Sn6Si3Ge [R3m] | PET-OMAD-S (machine-learned potential) | bulk modulus 51 GPa
monoclinic TaCsOCl4 [C2] | r2SCAN+D3(BJ)-ATM | cell volume per atom 26.2 Å³/atom
MgZnIn4O8 [F-43m], -0.75% uniaxial strain along [111] | r²SCAN | computed bandgap energy 2.23 eV
KNbTe2 [P63/mmc] | GGA-PBEsol | min. optical phonon freq. at Γ (imag. as negative) 30.38 cm^-1